Computed values

Formula  Symmetry  System  Functional  Remark  Result
PbBiAlTiO6  P4/m  -  PBEsol  -  magnetization M 0.00 μ_B/atom
YScNi2  Amm2  (001) surface, no spin  r2SCAN  -  surface formation energy 1.07 J/m²
BaBe3O4  P-62c  -  HSE06  -  computed E_g^dir 5.97 eV; computed fundamental gap including spin–orbit effects 5.87 eV
Ag12RhWO8(PO4)2  F23, No. 196  -  r2SCAN  -  maximum atomic magnetic moment μ_max 0.20 μB; magnetization 0.01 T
ScPtP  F-43m, No. 216  -  HSE06  -  computed energy gap 0.61 eV
K2Cu2Ni3AlO12  C2/m, No. 12  -  r2SCAN  the magnetic order is undecided  maximum atomic magnetic moment μ_max 0.75 μB; magnetization 0.13 T; Fermi-level spin polarization magnitude 100 %; energy of the lowest non-ferromagnetic order relative to the ferromagnetic state 0.0 meV per magnetic atom
LiNiSn(112) surface  Pnma, No. 62  non-spin-polarized  r2SCAN  -  work function 3.96 eV
SrLaPSe  P4/mmm, No. 123  -  HSE06  -  computed energy gap 0.68 eV
Cs3Sb4  Cmcm, No. 63  -  r2SCAN  -  magnetization M 0.00 μ_B/atom
Na2Mg2OSe2  I4/mmm  -  a learned potential, on a structure that the potential relaxed and DFT didn't  -  volume of the MLFF-optimized structure without DFT optimization 17.74 Å³/atom; MLIP formation energy (MLIP-relaxed structure, no DFT relaxation) -1.821 eV/atom; MLIP energy above competing phases (MLIP-relaxed structure, no DFT relaxation) 56 meV/atom
ZnWN2  P63mc, No. 186  -  r2SCAN  -  minimum site-exchange energy of two unlike atoms 6.21 eV
YFe2Ga2B  P4/mmm, No. 123  -  r2SCAN  -  magnetization M 0.00 μ_B/atom
Mg5InRhSn11O30  Cm  -  an optimally tuned hybrid (PBE-based)  -  tuned short-range Fock exchange fraction α 21.2 %; WF spread Ω for the orbital used to tune the hybrid 3.23 Å²
TiAg6Al2(109) surface  I4/mmm, No. 139  -  r2SCAN  -  surface formation energy 1.12 J/m²
Ag4HgGe2S7  Cc, No. 9  -  r2SCAN+rVV10  -  bulk elastic modulus 54 GPa
SmPd2Pb(110) surface  Fm-3m, No. 225  -  RPBE  -  ΔE_C (RPBE) 3.05 eV; energy of adsorption of CH3 (GGA-RPBE) 0.95 eV; RPBE adsorption energy of C relative to that of CH3 2.10 eV